First-principles data

Compound, Symmetry, Case, Functional, Volume V calculated within the local density approximation (LDA) [Å³/atom], Formation energy in the local density approximation [eV per atom]
O3TeTh2, "P4/nmm, tetragonal", compare: mixture, DFT (LDA), 17.35, -3.535
Mg2SnTe4 (magnesium tin telluride), "I-4, tetragonal", compare: mixture, DFT (LDA), 32.70, -0.481
La3TiSb5 (lanthanum titanium antimonide), "P6_3/mcm, hexagonal", compare: elements, DFT (LDA), 26.00, -1.063
Ba2La2Cu5Au, P-3m1, compare: mixture, DFT (LDA), 24.80, -0.218
Nb4WO13 (niobium tungsten oxide), "P1, triclinic", compare: mixture, DFT (LDA), 11.66, -2.853
NaRh5P3 (sodium rhodium phosphide), "P4/nmm, tetragonal", compare: mixture, DFT (LDA), 14.56, -0.765
BaAc3Cu2N4 (barium actinium copper nitride), "Amm2, orthorhombic", compare: mixture, DFT (LDA), 18.60, -0.963
CdI (cadmium iodide), "P-3m1, trigonal", compare: mixture, DFT (LDA), 34.51, -0.335